At the hybrid DFT (HSE06) level, ordered Ti0.5Zr0.5TaSi (I4mm, #107) shows a near-Fermi-level density of states (DOS, window half-width ≈ 0.2 eV) of 0.363 states/eV per atom, a Voigt–Reuss–Hill shear modulus of 66.59 GPa, an E_VRH of 176.3 GPa, a single-crystal elastic constant C11 of 211.5 GPa, a single-crystal elastic constant C12 of 189.2 GPa and a single-crystal elastic constant C13 of 88.15 GPa.

At the DFT-PBEsol level, BaNaN (I4mm, #107) shows an E_f of 0.28 eV/atom.

According to DFT (r2SCAN), Sn3Ge4C3 (Cm, #8) has a Γ-point frequency of the computational cell's topmost phonon branch of 689.0 cm⁻¹.

At the DFT-PBEsol level, MgCuZn2 (P63/mmc, #194) shows a bulk modulus K of 82 GPa.

According to HLE17, TiSe2Cl2 (P-1, #2) (remark: doubtful) has an effective mass of electrons of 3.33 m_0.

At the OFR2 level, ordered Al2SnTe0.5S0.5 (I-4, #82) (remark: doubtful) shows a hole eff. mass (directional harmonic avg.) of 0.536 m_0.

At the DFT-PBEsol level, ordered Ta0.5Nb0.5CoSi (P-4m2, #115) (-1.5% biaxial strain in the (001) plane) (remark: doubtful) shows an average high-frequency dielectric constant of 20.97 and a mean long-wavelength refractive index of 4.579.

According to DFT (r2SCAN), ZnHgO2 (C2/c) has a length of lattice vector a of 12.57 Å, a unit cell dimension b of 3.143 Å, a c-axis length of 5.746 Å, a density of 9.370 g/cm3, an average distance from each atom to its closest neighbor of 2.024 Å and a conventional unit cell angle β of 111.5 degrees.

At the hybrid DFT (HSE06) level, ordered CaSe0.25Te0.75 (Cmmm, #65) (-3% uniaxial strain along [010]) shows a theoretical lowest direct bandgap of 2.255 eV.

At the DFT (r2SCAN) level, Al3P2As (C222) shows a length of lattice vector a of 5.539 Å, a unit cell dimension b of 16.61 Å, a c-axis length of 5.539 Å, a density of 2.838 g/cm3, an average distance from each atom to its closest neighbor of 2.387 Å and a minimum first-shell coordination distance d_min of P of 2.375 Å.

At the r2SCAN+D3(BJ) level, beta-InSe (P63/mmc) (+1% uniaxial strain along [11-20]) shows a lowest ω_opt(Γ) (< 0 if imaginary) of 16.11 cm⁻¹.

According to hybrid DFT (HSE06), BaRu2O6 (P-31m) has a near-Fermi-level density of states (DOS, window half-width ≈ 0.4 eV) of 0.391 states/eV per atom.